Computed values

Compound & Space group & Functional & Theoretical band gap [eV] \\
\hline
orthorhombic K2O3(ClO4) & #31 & r2SCAN & 1.74 \\
FeScIrO6 & P3 & r²SCAN+U & 0.35 \\